Calculated properties

Ba2ScNbO6 (space group P4/mmm) / GGA-PBE / calculated Eg 0.59 eV
NiIr2Mo2Si4 (space group P3m1) / MACE-MPA-0 (machine-learned potential) / elastic stiffness constant C11 189.6 GPa / elastic stiffness constant C12 133.7 GPa / elastic stiffness constant C13 142.0 GPa / elastic stiffness constant C33 193.0 GPa / elastic stiffness constant C44 -2.68 GPa
Ge2Si (space group C2/m), (001) plane strained biaxially by +1%, remaining dimensions unchanged / B3PW91 / calculated lowest direct bandgap 1.855 eV
SnTaS2Se2 (space group C2/m) / DFT-LDA / average volume per atom 22.4 Å³/atom
In2GeSiO7 (space group Cm), (001) biaxial strain, ε = +3.6% / SevenNet-l3i5 (machine-learned potential) / average volume per atom 13.3 Å³/atom
NbTiHf2N4 (space group Cmmm) / GGA-PBEsol / longest center-to-vertex distance in the N coordination polyhedron 2.248 angstrom
ZnMg3O4 (space group Pm-3m), +2.4% uniaxial deformation along [111] / PET-MAD-S 1.6 (machine-learned potential) / energy difference ΔE with respect to the unstrained lattice 5.437 meV atom⁻¹ / uniaxial tensile stress (negative in compression) 7.663 GPa
Ge3Si7 (space group Cm) / PBE0@PBE / calculated lowest direct bandgap 2.083 eV
ZnSiO3 (zinc metasilicate) (space group R3c) / GGA-PBEsol / electron effective mass m* 0.32 mₑ
In4ZnMgO8 (space group F-43m) / MACE-MPA-0+D3(BJ) (machine-learned potential) / polycrystalline P-wave velocity 5.814 km/s / speed of sound (shear waves, polycrystal) 2.972 km/s / elastic Debye temperature θD 422.5 K
B1 lead(II) selenide, (001) biaxial strain, ε = -1% / PET-MAD-S 1.6 (machine-learned potential) / lowest optical phonon frequency at Γ (imaginary shown as negative) 47.77 1/cm
1T-RhTe2 (space group P-3m1) / GGA-PBEsol (remark: without LO-TO splitting) / ω_max(Γ) 197 1/cm
HfMoN2 (space group P-3m1) / GGA-PBE / formation energy -0.85 eV atom⁻¹
Pd3Mn3AsP2 (space group P-62m), with the lattice vectors of Mn3Ni3AsP2 / GGA-PBE / average distance from each atom to its closest neighbor 2.289 angstrom / mean bond length between the Pd site and its 12 nearest neighbours 2.587 angstrom
Ge5Si3 (space group P3m1) / PET-OMat-S (machine-learned potential) (remark: without LO-TO splitting) / ω_max(Γ) 461 1/cm
Li2MnF6 (lithium hexafluoromanganate(IV)) (space group P42/mnm) / GGA-PBE / elastic stiffness constant C44 26.07 GPa / maximum local spin moment 2.387 μB / VRH Poisson's ratio 0.262 / polycrystalline P-wave velocity 5.210 km/s / speed of sound (shear waves, polycrystal) 2.958 km/s / elastic Debye temperature θD 443.6 K